Calculated properties

* rhombohedral hafnium tin nitride (Hf3Sn3N8) (R-3m), (11-20)-plane biaxial strain: -2%: PBEsol strain energy 13.39 meV atom⁻¹, ⟨σ∥⟩ (tension positive) -8.088 GPa
* tetragonal strontium zirconium osmium oxide (Sr2ZrOsO6) (P4/mmm): rSCAN (remark: doubtful: it includes the strain energy of another functional's geometry) formation enthalpy -2.75 eV atom⁻¹